First-principles data

With rev-vdW-DF2, we obtain for a (100) slab of Ga7Al3 [C2/m] (22.2 Å thick) a calculated energy gap of 0.00 eV.
With HISS+SOC, we obtain for a (100) slab of VHfTaC3 [I4mm] (4.7 Å thick) a calculated energy gap of 0.00 eV.
Calculations on a (100) slab of Sr2Cu [I4/mcm] (11.4 Å thick) with r2SCAN yield a calculated energy gap of 0.00 eV.
Calculations on a (010) slab of HfZr3N2 [Amm2] (3.8 Å thick) with HSEsol yield a calculated energy gap of 0.00 eV.
Calculations on a (0001) film of Co (about 10 Å thick, with Fe for the outermost Co) with HISS yield a calculated energy gap of 0.00 eV.
With PBEsol, we obtain for the (110) surface of TiNbWAl [F-43m] (4.5 Å film) a calculated energy gap of 0.00 eV.
With HSE06, we obtain for a (110) slab of LaPdIn4 [Cmcm] (13.2 Å thick) a calculated energy gap of 0.00 eV.
Calculations on a (100) slab of Pb2CdSeTe2 [Imm2] (8.7 Å thick) with HSE06 yield a calculated energy gap of 0.98 eV.